First-principles data

crystal; space group; case; theory; remark; result
hexagonal elemental ruthenium; P6_3/mmc; palladium atoms randomly occupying ruthenium lattice sites, 12.0 per 100 lattice sites; PBEsol; -; "shortest Pd–Pd distance 2.64 Å; minimum Pd–Ru nearest-neighbor distance 2.60 Å; shortest Ru–Ru distance 2.54 Å"
TiAlN2; I41/amd; Ga migration by the vacancy mechanism, an ordered alloy, on N's site, paired with a vacancy of N; RPBE on r2SCAN geometries; not checked against measurements; solute–vacancy binding energy (positive = attractive) 0.94 eV
hydroxylated monoclinic ZrO2(-111), with 4.5 bridging OH per nm²; -; W atom (bonded to 6 F, and to 2 O of the surface) of intact adsorbed WF6, coverage 0.75 per nm²; PBEsol ΔSCF on r2SCAN+rVV10 geometries; "its lab check passed, but had no case like this; its calibration, in a metal, may not carry over; a bond of the surface opens; less sure, as electrons probably drifted into a level that the hole pulls down; functionals disagree widely; less sure for a transition metal in a compound"; W 4f7/2 BE (vs. E_vac of the adsorbate-free surface, one-point calibration to experiment) 41.46 eV
a-In–Ga–Zn–O with cation ratio In:Ga:Zn = 1:4:1; -; "Ga atom (bonded to 4 O; to 5 O without the defect; 2.31 Å from the defect) at an O vacancy with one H 3.1 Å away (charge -1; as H on metal; the missing O was bonded to 3 Ga; the metals nearest to the vacant site are Ga at 1.6 Å, Ga at 2.3 Å, Ga at 2.6 Å, Ga at 3.0 Å and Zn at 3.2 Å)"; HSE06 on r2SCAN geometries; "such values missed their lab check; a learned potential made the glass; it may ionize in a larger cell; metals trap two of the electrons, and in HSE06 such forms are almost never as stable as charge +1; includes a lasting rearrangement of the glass"; ⁷¹Ga quadrupolar coupling constant C_Q 22.7 MHz
bare Ti(0001); -; ordered monolayer of the thiol C18H38S (R-SH → RS* + ½ H2, R = octadecyl), 5.39 molecules per nm², 2 per cell; rev-vdW-DF2; "this kind of calculation missed its lab check; r2SCAN+rVV10's magnetism here may be an artefact; such tilts were far too large; without spin, though the layer may be magnetic"; average tail tilt angle from the surface normal 27.5 degrees
the reaction RhCl3* → RhCl2* + Cl* on Rh(111) precovered with 9.9 CO per nm²; -; 1.01 nm² cell; harmonic transition-state theory on RPBE//rev-vdW-DF2; may be too fast, as any rise to the separated fragments isn't counted; log10(reaction probability per collision from the gas) at 300 °C, site blocking by the layer ignored -21.6
atomic O adsorbed on Al/Co-terminated CoAl(110) precovered with 6.6 AlCl per nm²; -; 0.91 nm² cell; rev-vdW-DF2; -; "shortest adsorbate-to-substrate O–Al bond distance 1.83 Å; shortest adsorbate-to-substrate O–Co bond distance 1.93 Å"
gallium monophosphide; -; Al_i, charge +1, no free-carrier scattering; r2SCAN + T-matrix and Boltzmann transport; "this method missed its lab check on dopants that give free carriers; the defect's scattering is probably a little low; may not be converged in the phonon mesh"; "kL (300 K, defect conc. 1e17 cm⁻³) 102 W m⁻¹ K⁻¹; κL at 300 K with 1 × 10¹⁸ defects/cm³ 93.2 W m⁻¹ K⁻¹; phonon contribution to the thermal conductivity at 300 K with 1 × 10¹⁹ defects per cm³ 64.6 W m⁻¹ K⁻¹; κ_latt(300 K) at a defect concentration of 1×10²⁰ cm⁻³ 32.7 W m⁻¹ K⁻¹; phononic thermal conductivity at 300 K with 1 × 10²¹ defects per cubic centimetre 15.5 W m⁻¹ K⁻¹"
product adduct in the gas-phase ligand-exchange reaction of IrF6 with In(CH3)3 to give Ir(CH3)F5 and In(CH3)2F; -; quartet; ωB97X-D3(BJ); -; "Ir-F bond length (bond that breaks during the reaction) 4.27 Å; bond order (Mayer) of the Ir–F bond broken on going from reactants to products 0.00; In-C bond length (bond that breaks during the reaction) 4.98 Å; bond order (Mayer) of the In–C bond broken on going from reactants to products 0.00; d(Ir–C) for the bond formed by the reaction 2.02 Å; Mayer bond order (MBO) of the Ir–C bond created during the reaction 1.02"
amorphous InZnO_x (In/Zn = 5/1); -; "In atom (bonded to 6 O; 2.34 Å from the defect) at an O vacancy (charge +2; the missing O was bonded to 4 In; nearest metals In at 2.3 Å, In at 2.7 Å, In at 2.7 Å, In at 2.8 Å and In at 3.4 Å)"; r2SCAN; "such values missed their lab check, which had only other elements; a learned potential made the glass"; "C_Q(¹¹⁵In) 163 MHz; quadrupolar asymmetry parameter ηQ 0.84"
bromellite (beryllium monoxide); -; Pt_Be; r2SCAN; this charge state isn't settled; "nearest-neighbour Pt–O distance, charge state +2 1.95 Å; distance of the Pt atom from the lattice site, charge +2 0.22 Å; nearest-neighbour Pt–O distance, charge state 0 2.03 Å; distance of the Pt atom from the lattice site, charge 0 0.19 Å"
Si0.5Ge0.5(100)-(2×1):H (one H per dimer atom); -; etch step (*Ge)2(*GeH)SiF + HF(g) + H2O(g) → (*Ge)(*GeH)SiF2 + *GeH + H2O(g) (HF breaking the Si-Ge back bond, with H2O as the proton's relay), at the Si that starts bonded to F at 1.61, Ge at 2.38, Ge at 2.39 and Ge at 2.45 Å, whose 2.39 Å bond breaks, 1.22 nm² cell; r2SCAN+rVV10; one random arrangement of the alloy; "new Si-F bond length in the product 1.60 Å; new Ge-H bond length in the product 1.54 Å"
α-quartz silicon(IV) oxide; P3_221; Al_Si-Cu_i associate, charge +1, C1 symmetry; HSE06 at r2SCAN's lattice; -; average distance between the defect Al atom and 2 neighboring O atoms 1.679 Å
surface reaction Al(N(CH3)2)Cl2(ads) → AlCl2(ads) + N(CH3)2(ads) on the Al termination of Ni2Al3(10-11); -; -; harmonic transition-state theory on rev-vdW-DF2; this method missed its lab check on barriers; "lg(k_fwd/s⁻¹) at 200 °C 3.4; lg(k_fwd/s⁻¹) at 300 °C 5.2; lg(k_fwd/s⁻¹) at 400 °C 6.5; log10(k_rev/s⁻¹) at 300 °C, per site at unit coverages 7.6; log10 of the reactive sticking coefficient at 300 °C 0.0"
a-In–Ga–Zn–O with cation ratio In:Ga:Zn = 2:1:3; -; "Zn atom (bonded to 4 O; 4.00 Å from the defect) at an O vacancy (charge 0; the missing O was bonded to 1 In and 2 Zn; nearest metals Zn at 1.2 Å, In at 1.8 Å, Zn at 2.5 Å, Zn at 3.3 Å and Zn at 3.3 Å)"; HSE06 on r2SCAN geometries; "such values missed their lab check; a learned potential made the glass"; ⁶⁷Zn quadrupole coupling constant (C_Q) -10.5 MHz
freestanding (001)-oriented monoclinic ZrO2 (P21/c) thin film with a thickness of 6 cation layers; -; 2×1 cell, bare, doped with 1 Sr for Zr and 1 O vacancy per 54 Å² cell, dopants in the outermost cation layer; one-shot HSE06 on r2SCAN+rVV10 orbitals and geometries; "not checked against measurements; the k-mesh can miss a band edge"; "IE (dopant-side face) 6.97 eV; ionization energy (IE) on the side opposite the dopants 8.76 eV; dopant-side electron affinity 2.03 eV; electron affinity χ on the far side of the film 3.82 eV; computed bandgap (counting any surface states) 5.0 eV"
Si(100)-(2×1), with one H on each dimer atom; -; one impact of a neutral 25 eV H atom, incident along the normal, aimed at a point 0.1 Å from the highest Si atom, on a line that passes 0.58 Å from H 1.4 Å above the top and 0.10 Å from Si at the top, slab at 0 K, at the moment of the greatest force on the projectile; RPBE on r2SCAN geometries; "not checked against measurements; the pseudopotentials make the closest collision's repulsion too low; one trajectory, not a mean"; E_pot − E_pot(slab at rest, projectile at ∞) 20.83 eV
clean Cu(111) surface; -; "N atom (in C2H6N; bonded to 2 C, and to 2 Cu of the surface) of reacted Sn(NMe2)4 (split into C6H18N3Sn (on Cu) and C2H6N (on Cu)), coverage 0.67 per nm²"; r2SCAN+rVV10; other products may be lower; "N–C bond length 1.46 Å; minimum N–Cu bond distance to the substrate 2.00 Å; longest N–Cu bond length to the surface 2.02 Å; height above the topmost non-hydrogen atom of the adsorbate-free surface 1.7 Å"
the reaction Al(MeCp)(CH3)2* → Al(CH3)2* + (MeCp)* on Al-terminated D023-ZrAl3(110); -; -; harmonic transition-state theory on optB88-vdW//rev-vdW-DF2; "the same calculation in rev-vdW-DF2 missed its lab check on barriers; no saddle, as the path falls straight to the products"; "lg(k_fwd/s⁻¹) at 200 °C 11.8; lg(k_fwd/s⁻¹) at 300 °C 12.0; lg(k_fwd/s⁻¹) at 400 °C 12.1; log10(k_rev/s⁻¹) at 300 °C, per site at unit coverages 8.4; log10 of the reactive sticking coefficient at 300 °C 0.0"
aluminium nitride; -; Si_Al-V_Al associate, charge 0, spin 1, about C1 symmetry, nucleus: Si with 4 N at 1.69 to 1.80 Å, part of the defect, 5.01 Å from the atom with the most spin; HSE06; -; Voronoi spin population of the atom 0.000 electrons
germanium; -; P_Ge-Sb_Ge associate, in its lowest form at each charge; HSE06; the pair may not be bound; "formation energy change ΔE_form at the VBM for defect charge +2 and a -1.5% hydrostatic change in cell volume 69 meV; formation energy change ΔE_form at the VBM for defect charge +2 and a +1.5% hydrostatic change in cell volume -67 meV; ΔEf at -2% biaxial strain in the (001) plane, lowest-energy defect orientation, q = +2, EF = E_VBM 317 meV; ΔEf at +2% biaxial strain in the (001) plane, lowest-energy defect orientation, q = +2, EF = E_VBM 234 meV; formation energy at -1% strain under [110] uniaxial stress relative to the unstrained crystal, charge state +2, energetically most favourable orientation, Fermi level at the valence band maximum 164 meV; formation energy at +1% strain under [110] uniaxial stress relative to the unstrained crystal, charge state +2, energetically most favourable orientation, Fermi level at the valence band maximum 58 meV"
hexagonal hafnium diboride; P6/mmm; migration of the Nb interstitial; PBEsol on r2SCAN geometries; "not checked against measurements; may not be converged with the cell's size"; formation energy of the highest transition state for Nb migration, referenced to bulk Nb 15.94 eV
aqueous-phase rupture of the Ge–Si linkage in GeH(SiH3)(OH)-SiH3, a cluster mimicking SiGe, by HF2⁻ in the presence of NH4⁺; -; 3 further explicit waters, etchant at 1 mol/L, its parts already together, direct path with no adduct; ωB97M-V/C-PCM//B3LYP-D4; "this method missed its lab check; ωB97M-V's barriers for Ge and SiGe are far above those from measured etch rates"; "Gibbs free energy of activation ΔG‡ at 25 °C for the greatest climb from the reactants or any previously reached minimum 149.8 kJ/mol; log10 of the Eyring rate constant per bond (s⁻¹) at 25 °C and 1 M preassociated etchant -13.4"
cubic diamond (carbon); -; Al_C-Be_C associate, charge 0, spin 1/2, about Cs symmetry, nucleus: C with 4 C at 1.53 to 1.55 Å, 2.41 Å from the atom with the most spin; HSE06; -; "isotropic ¹³C hyperfine coupling constant 16.5 MHz; dipolar ¹³C hyperfine coupling constant T (A∥ = a_iso + 2T) 4.36 MHz; Voronoi spin population of the atom 0.031 electrons; net s-electron spin within the atom's projector augmented-wave sphere 0.003 electrons; atomic p spin population ρp (PAW sphere) 0.022 electrons"
A-lanthanum(III) oxide; -; Bi_La; HSE06; this charge state isn't settled; "nearest-neighbour Bi–O distance, charge state -2 2.36 Å; distance of the Bi atom from the lattice site, charge -2 0.26 Å"
solid Cu(C10H12NO)2 (C10H12NO has SMILES CC(C)N=c1cccccc1[O-]); -; molecular crystal, space group P41212, 4 formula units per primitive cell; rev-vdW-DF2; -; "ρ_calc 1.407 g/cc; lattice constant a 11.759 Å; lattice constant c 13.247 Å; Γ-point frequency of the lowest optical branch 22 1/cm"
monoclinic ZrO2 of space group P21/c doped with La at a 3.12% cation-site fraction and H at a 1.56% anion-site fraction; -; stress-free, one quasi-random Zr31LaO63H cell; r2SCAN+rVV10; -; "monoclinic angle β 98.8 degrees; cell volume normalised by the number of cation sites 35.30 Å3"
(-111)-oriented monoclinic HfO2 after surface hydroxylation (2.3 × 10¹⁴ terminal and 2.3 × 10¹⁴ bridging OH groups/cm²); -; "surface Hf atom (bonded to 6 O, and to O of the adsorbate; 1.6 Å below the adsorbate-free surface's top heavy atom) beside the adsorbed product of the step O-H* + VOCl3 → O-VOCl2* + HCl, coverage 0.76 per nm²"; HSE06 ΔSCF on r2SCAN+rVV10 geometries; "its lab check passed, but had no case like this; its calibration, in a metal, may not carry over; the product may have lower forms; less sure for a transition metal in a compound"; Hf 4f7/2 BE (vs. E_vac of the adsorbate-free surface, one-point calibration to experiment) 21.43 eV
oxygen interstitial near the heterointerface of an amorphous HfO2 film on amorphous InGa3Zn2O8; -; 1.1 Å into the amorphous InGa3Zn2O8 from interface 1, bonded to 1 Hf + 1 O at charge +2, bonded to 1 Ga + 1 Hf + 1 In at charge -2; HSE06; "one site in one model; this method missed its lab check"; isotropic hyperfine coupling constant A_iso of the 17O nucleus with the most spin density, charge state +1 -44.1 MHz
hexagonal molybdenum monocarbide; P-6m2; Au_C, rich limits set by the pure elements or spontaneous vacancies, ignoring other compounds; PBEsol on r2SCAN geometries; not checked against measurements; "solution energy of Au under Mo-rich conditions, relative to bulk Au 8.07 eV; solution energy of Au under C-rich conditions, relative to bulk Au 8.52 eV"
Fe interstitial in hydrogenated amorphous silicon nitride (a-SiN:H, 20 at.% H); -; mean over cells' lowest sites; DD-PBE0 on r2SCAN geometries; "not checked against measurements; the glass is a bond-switching model; this method may prefer other sites; the guest binds to a flaw of the glass in some cells"; E(0/-) - E_VBM 4.29 eV
interstitial O near the interface of Si2N2O on Si(001); -; 0.3 Å into the Si from interface 2, bonded to 2 Si at charge 0, bonded to 2 Si at charge -2; HISS; "one site in one model; one charge is only metastable; its rebonding leaves an atom further out short of a bond; the defect moves or rebonds away from this site; the same calculation in HSE06 missed its lab check"; ε(0/-1) − E_VBM, Si 2.91 eV